Calculated properties

formula & system & theory & remark & result \\
\hline
interstitial Ti in amorphous Ni$_{60}$Nb$_{40}$ & relaxed from the largest voids, mean over sites & r2SCAN & a learned potential made the glass & q$_{Bader}$(Ti) at the lowest-barrier saddle point 1.18 e; Ti Bader volume in the transition state for the lowest-barrier migration hop 10.4 Å³; Ti magnetic moment at the saddle point of the easiest hop 0 μ_B; distance between Ti and the closest neighboring atom at the saddle point of the lowest-barrier jump 2.28 Å \\
bare TiO$_{2}$ anatase (101) surface & surface Ti atom (bonded to 5 O, and to N of the adsorbate; 0.6 Å below the adsorbate-free surface's top heavy atom) beside intact adsorbed SiMe3(NMe2), coverage 0.86 per nm² & r²SCAN on r²SCAN+rVV10 geometries & less sure, as electrons probably drifted into a level that the hole pulls down & atoms-in-molecules (AIM) charge on Ti with the core vacancy present and its charge counted 2.07 e \\